DFT results

[r²SCAN on HSE06 geometries] β-silicon nitride (space group P6_3/m), Au_i defect, charge -2, spin 1/2, about Cs symmetry, nucleus: Si with 5 N at 1.73 to 2.05 Å, 3.58 Å from the atom with the most spin (remark: this charge is never the stable one): Voronoi spin population of the atom = 0.014 electrons
[PBEsol on HSE06 geometries] diamond cubic silicon (space group Fd-3m), Ti_i defect, charge +2, spin 1, about C3v symmetry, nucleus: Si with 4 Si at 2.34 to 2.42 Å and 1 Ti at 2.51 Å, 2.51 Å from the atom with the most spin: Voronoi spin population of the atom = 0.058 electrons
[DD-PBE0 on HSE06 geometries] monoclinic hafnium oxide, V_O-Ti_Hf, charge 0, spin 1, on the O site with 3 Hf at a mean 2.08 Å, about C1 symmetry, nucleus: Hf with 6 O at 2.03 to 2.16 Å, 4.08 Å from the atom with the most spin: Voronoi spin population of the atom = 0.145 electrons
[r²SCAN on HSE06 geometries] low quartz (silica), O_i-Sn_Si, charge +2, spin 1, about C1 symmetry, nucleus: Sn with 5 O at 1.88 to 2.39 Å, part of the defect, 3.42 Å from the atom with the most spin: Voronoi spin population of the atom = 0.000 electrons
[HSE06] beta-silicon carbide, B_C defect, 3C polytype, charge +1, spin 1, about C3v symmetry, nucleus: Si with 3 C at 1.86 to 1.88 Å and 1 B at 2.02 Å, 2.02 Å from the atom with the most spin, mean of 3 alike (remark: the ground state is unsure): Voronoi spin population of the atom = 0.095 electrons, atomic p spin population ρ_p (PAW sphere) = 0.050 electrons, d contribution to the site's PAW-sphere spin magnetisation = 0.020 electrons